Simulation summary

In the lab, unstrained Sn (α, Fd-3m) shows a density of 5769 kg/m³ (293 K). DFT-r2SCAN gives diamond cubic Sn ((001) plane strained biaxially by +1.5%) a calculated density of 5.480 g/cc, a mean nearest-neighbor separation of 2.859 Å, a smallest first-neighbour distance of tin of 2.859 Å, a maximum distance from Sn to its first-shell neighbors of 2.859 Å and a strain component in the direction normal to (001) of -1.422 %.
In the lab, HfO2 (phase not stated) shows a smallest direct gap of 5.9 eV. DFT (LDA) gives HfO2 [P42/nmc] a calculated lowest direct band-gap energy E_dir of 4.681 eV.
PET-OMat-S (machine-learned potential) predicts that the magnesium zinc selenide MgZn2Se3 [I-4m2] has a G_VRH of 22.89 GPa, a Young's modulus (Voigt–Reuss–Hill average) of 59.83 GPa, a C11 of 89.02 GPa, a C12 of 23.70 GPa, a C13 of 41.90 GPa and a C33 of 72.25 GPa.
MACE-MPA-0 (machine-learned potential) gives Cs3ClI2 [P-3m1] a G_VRH of 3.78 GPa, a Young's modulus (Voigt–Reuss–Hill average) of 9.81 GPa, a C11 of 14.15 GPa, a C12 of 5.89 GPa, a C13 of 6.02 GPa and a C33 of 10.13 GPa.
DD-r2SCANH predicts that BaTiN2 [I-42d] (at 5 GPa) has a calculated lowest direct band-gap energy E_dir of 3.088 eV.
DFT-r2SCAN gives the La-Ga-Al compound LaGa6Al [P4/mmm] a formation energy per atom of -0.3 eV per atom.
DFT-r2SCAN gives ordered AlP0.6Sb0.4 [R3m] ((10-10) plane strained biaxially by -3%) a V/N of 23 Å^3/atom.
DFT-HSE06 predicts that the zirconium hafnium niobium nitride ZrHfNbN3 [P3m1] ((0001) plane strained biaxially by -2.25%) has a calculated energy band gap of 0.0 eV.